DFT results

formula  symmetry  functional  density [g/cm3]
intermetallic Ba4AuIn  C2/c, #15  r2SCAN meta-GGA  5.24